Simulation summary

| formula | case | method | remark | result |
|---|---|---|---|---|
| gas-phase reaction SiMe3(NMe2) → SiHMe3 + MeN=CH2 | - | ωB97M-V//PBE0-D3(BJ) | not checked against measurements | enthalpy of activation at 298 K (one step) 338.9 kJ mol⁻¹; ΔG^‡ for one step at 298 K, 1 bar 342 kJ mol⁻¹; ΔG^‡ for one step at 500 K, 1 bar 343 kJ mol⁻¹; ΔG^‡ for one step at 700 K, 1 bar 345 kJ mol⁻¹ |
| gas-phase oxidative addition Rh(hfac)(CO)2 + SiH4 → RhH(SiH3)(hfac)(CO)2 | hfac: hexafluoroacetylacetonate | r²SCAN-D4//ωB97X-D3(BJ) | the same calculation in ωB97M-V missed its lab check on activation energies | enthalpy of activation at 298 K (singlet pathway, from separated reactants) 40.0 kJ mol⁻¹ |
| gas-phase reaction ZnCl2 + H2O → ZnCl(OH) + HCl | - | ωB97M-V | not checked against measurements; the saddle lies below the separated products; the barrier from the reactants' complex may be much higher | ΔH^‡ at 298 K for one step, referenced to isolated reactants 56.0 kJ mol⁻¹; activation Gibbs energy ΔG‡ at 298 K and 1 bar for a single step, with separated reactants as the zero of energy 90 kJ mol⁻¹; activation Gibbs energy ΔG‡ at 500 K and 1 bar for a single step, with separated reactants as the zero of energy 114 kJ mol⁻¹; activation Gibbs energy ΔG‡ at 700 K and 1 bar for a single step, with separated reactants as the zero of energy 138 kJ mol⁻¹; ΔS_act at 298 K, 1 bar (one step, reactants at infinite separation) -115 J/(mol K) |
| gas-phase reaction Zr(OtBu)4 + NH3 → Zr(NH2)(OtBu)3 + tBuOH | - | r²SCAN-D4//PBE0-D3(BJ) | not checked against measurements; the saddle lies below the separated products; the barrier from the reactants' complex may be much higher | ΔH^‡ at 298 K for one step, referenced to isolated reactants 27.4 kJ mol⁻¹ |
| the gas-phase reaction Zr(vinyl)4 → ZrH(vinyl)3 + C2H2 | - | CCSD(T)//ωB97M-V | not checked against measurements; the saddle lies below the separated products | enthalpy of activation at 298 K (one step) 153.4 kJ mol⁻¹ |
| IrH(CO)3 + HCl → IrH2Cl(CO)3 (gas phase, oxidative addition) | - | r²SCAN-D4//ωB97X-D3(BJ) | the same calculation in ωB97M-V missed its lab check on activation energies | enthalpy of activation at 298 K (singlet pathway, from separated reactants) 21.9 kJ mol⁻¹ |
| the gas-phase reaction Zr(NEt2)4 + NH3 → Zr(NH2)(NEt2)3 + HNEt2 | - | ωB97M(2)//PBE0-D3(BJ) | not checked against measurements; the barrier from the reactants' complex may be much higher | ΔH^‡ at 298 K for one step, referenced to isolated reactants 20.6 kJ mol⁻¹ |
| the gas-phase reaction SiMe(NMe2)3 + NH3 → SiMe(NH2)(NMe2)2 + HNMe2 | - | ωB97M(2)//PBE0-D3(BJ) | not checked against measurements; the barrier from the reactants' complex may be much higher | ΔH^‡ at 298 K for one step, referenced to isolated reactants 151.6 kJ mol⁻¹ |